First-principles data

HSE06 hybrid DFT gives Na on Ga's site in zinc-blende GaAs (F-43m) (charge -1, spin 1/2, about C3v symmetry, nucleus: As with 3 Ga at 2.44 Å and 1 Na at 2.68 Å, with the most spin) (remark: the isotropic part lacks core polarization; in a test radical the isotropic part was over 25% off the all-electron value) a ⁷⁵As principal hyperfine coupling constant of smallest magnitude of -125 MHz, an arsenic-75 hyperfine tensor eigenvalue with the middle absolute value of -125 MHz and a ⁷⁵As A-tensor principal value A3 (ordered by increasing magnitude) of 467 MHz.